Simulation summary

Q: What does HSE06 on r2SCAN geometries give for an O atom (bonded to 1 In, 1 Ga and 1 Zn at 1.86 to 2.13 Å) in amorphous InGaZnO4 (defect-free, quenched sample 8) (remark: such values missed their lab check; a learned potential made the glass)?
A: The nuclear quadrupole coupling constant C_Q of ¹⁷O is -4.37 MHz.